compound  symmetry  system  method  computed Eg^dir [eV]
K2ThCl4IBr  Cm  -  r2SCAN  4.386
Pb6SSe3Te2  #12  -  PBE0+SOC  0.776
Rb4Na2PAs  P-6m2  on the lattice of K4Na2PAs  HSE06  0.989
Na2GeN2  #139  -  HSE06  1.643